Simulation summary

Formula & Symmetry & Method & Remark & ω$_{max}$(Γ) [cm^-1] \\
\hline
ScTaIn2As2 & F222 & PET-OMAD-S (machine-learned potential) & without LO-TO splitting & 306 \\